First-principles data

crystal  functional  E_f (relative to the atom in c-Si and the same-charge host) [eV]  reaction energy of the hop [eV]
O→Si⁴⁺→O diffusion path of O in a-SiO2 at charge q = -1 (structure E, site 110, θ(Si-O-Si) = 143° and 160°)  PET-MAD (a learned potential)  4.86  -0.213